DFT results

A (1 0 0) slab of PdMnYSi₂ (I4̄m2, tetragonal) (6.0 Å slab) was studied in optB88-vdW (remark: doubtful: it includes the strain energy of another functional's geometry), where its surface energy equals 1.91 J/m².

Within r²SCAN, the (100) surface of Fe2CoPt (I-4m2) (5.4 Å film) is found to have a surface energy of 2.32 J/m².

Within LDA, a (1 0 0) slab of Ga₄GeSb₂Te (I4̄2m, tetragonal) (12.1 Å slab) (remark: doubtful: it includes the strain energy of another functional's geometry) is found to have a surface energy of 0.89 J/m².

Within PET-OMat-S (machine-learned potential), a (0 0 1) slab of GaTi₂ (Cmcm, orthorhombic) (4.5 Å slab) is found to have a surface energy of 1.65 J/m².

Within TM, a (1 0 1) slab of AlIn₂Te₄ (I4̄2m, tetragonal) (5.7 Å slab) (remark: doubtful: it includes the strain energy of another functional's geometry) is found to have a surface energy of 0.24 J/m².

A (1 0 0) slab of RuTa₂Si₂ (C2/m, monoclinic) (8.6 Å slab) was studied in r²SCAN, where its surface energy equals 2.38 J/m².

Within PBEsol, a (0 0 1) slab of In₄Ni₄Ca₃ (I4̄3m, cubic) (3.8 Å slab) is found to have a surface energy of 1.20 J/m².

Within optB88-vdW, a (101̄0) slab of Cu₄Ca₂SiGe (P3̄m1, trigonal) (3.5 Å slab) (remark: doubtful: it includes the strain energy of another functional's geometry) is found to have a surface energy of 1.25 J/m².

A (112̄0) slab of B8 magnesium telluride (6.3 Å slab) was studied in revTPSS (remark: doubtful: it includes the strain energy of another functional's geometry), where its surface energy equals 0.55 J/m².

Within BLYP, a (101̄0) slab of Au₂NiSc₃ (P3̄m1, trigonal) (12.1 Å slab) (remark: doubtful: it includes the strain energy of another functional's geometry) is found to have a surface energy of 0.86 J/m².

The (001) surface of Pu (Fddd) (10.5 Å film) was studied in SevenNet-l3i5 (machine-learned potential), where its surface energy equals 1.06 J/m².

A (1 0 0) slab of Mo₄W₂TaTi₂ (C2/m, monoclinic) (6.4 Å slab) was studied in GAM (remark: doubtful: it includes the strain energy of another functional's geometry), where its surface energy equals 3.70 J/m².